First-principles data

We ran ωB97X-D3(BJ) on gaseous Cu(MeCp)2⁻ (singlet, anion of: bis(methylcyclopentadienyl)copper) and found that its vibrational zero-point energy is 5.969 eV.